{"compound": "tetragonal ordered MgSi0.5Ge0.5As2", "space_group": "I-4, No. 82", "method": "SevenNet-0 (machine-learned potential)", "aggregate shear-wave velocity V_S [km s⁻¹]": 2.119, "elastic Debye temperature θ_D [K]": 243.5}
{"compound": "TaNbAs2", "space_group": "Cm", "method": "PET-OMat-S (machine-learned potential)", "bulk modulus B_0 [GPa]": 168}
{"compound": "monoclinic MoReSe4", "space_group": "Cm, No. 8", "system": "2D sheet, 1 monolayer", "method": "PBE+D3(BJ)", "E_f [eV per atom]": -0.3}
{"compound": "CrPS4", "space_group": "C2/m", "system": "sheet, 2 layers", "method": "HSE06", "net magnetic moment μ [Bohr magnetons per atom]": 0.5}
{"compound": "orthorhombic ordered Al0.5In0.25Ga0.25Te0.75Se0.25", "space_group": "Immm, No. 71", "system": "(010) face, film thickness 5.8 Å", "method": "PBEsol", "surface energy σ [J/m²]": 0.2}
{"compound": "trigonal BiI6Sb", "space_group": "P312, No. 149", "method": "HSE06@PBE", "theoretical E_g (direct) [eV]": 2.503}
{"compound": "trigonal Al2C2Ti3V", "space_group": "P3m1, No. 156", "system": "nitrogen substituting for carbon (next to 3 Ti and 3 V), 12.5% N substitution", "method": "LDA", "mean density of states in a window of roughly ±0.4 eV centred on E_F [states/eV per atom]": 0.466}
{"compound": "orthorhombic ordered Hf0.5Zr0.5SnO4", "space_group": "P222, No. 16", "method": "vdW-DF", "remark": "doubtful", "reciprocal of the direction-averaged inverse hole effective mass [mₑ]": 1.706}
{"compound": "trigonal ordered Hf0.25Ti0.75S2", "space_group": "P-3m1, No. 164", "method": "rev-vdW-DF2", "volume per atom [A^3/atom]": 19}
{"compound": "monoclinic MnP2S6Sn", "space_group": "C2, No. 5", "system": "2D sheet, 1 monolayer", "method": "LDA", "net magnetic moment μ [Bohr magnetons per atom]": 0.5}
{"compound": "cubic Fe2GaO4", "space_group": "Fd-3m, No. 227", "method": "rSCAN", "remark": "doubtful: it includes the strain energy of another functional's geometry", "E_f [eV per atom]": -1.8}
{"compound": "monoclinic ordered WS0.75Se0.5Te0.75", "space_group": "Pm, No. 6", "method": "LDA", "remark": "doubtful: it includes the strain energy of another functional's geometry", "E_f [eV per atom]": -0.5}
{"compound": "GaAs (gallium(III) arsenide)", "method": "r²SCAN", "bulk modulus B_0 [GPa]": 74, "observed": "bulk modulus = 75 GPa (cubic)"}
{"compound": "SrAg2Sn2", "space_group": "I4/mmm", "system": "(100) surface, 4.6 Å film", "method": "vdW-DF2", "surface energy σ [J/m²]": 0.5}
{"compound": "monoclinic ordered Al2Sn0.5Ge0.5SiO7", "space_group": "Cm, No. 8", "method": "PBE", "mean bond length at the Ge site for 4-fold coordination [Å]": 1.832, "mean bond length at the Sn site for 4-fold coordination [Å]": 2.004}
{"compound": "monoclinic C6Hf5Nb", "space_group": "C2/m, No. 12", "method": "r²SCAN", "remark": "doubtful: it includes the strain energy of another functional's geometry", "E_f [eV per atom]": -1.1}